DFT results

compound	case	functional	remark	average minority-spin Ti d-level energy in the conduction band above the valence-band edge [eV]	minority-spin Ti d resonant band minimum in the conduction band relative to the VBM [eV]	E_top(Ti d, minority spin, in CB) − E_VBM [eV]	filling fraction of the minority-spin Ti d level resonant with the conduction band [%]	percentage of the minority-spin Ti d level in the conduction band residing on the Ti atom [%]
bulk InP (F-43m) in which 3.12% of the indium sites are occupied by titanium (impurity density 6.1×10²⁰ cm⁻³)	neutral dopants repeated periodically, r2SCAN-rVV10 lattice constants of the undoped host, site symmetry -42m, SOC neglected	r²SCAN	not checked against measurements; another form is close in energy, and other methods may prefer it	2.11	1.67	2.79	0.0	50